Computed values

Pb3Ti2SnO9 in P4mm (-1.6% biaxial strain in the (001) plane) was studied in DFT-r2SCAN, where its strain-induced change in total energy equals 0.757 meV atom⁻¹ and its mean in-plane stress σ_∥ (positive = tensile) equals -0.613 GPa.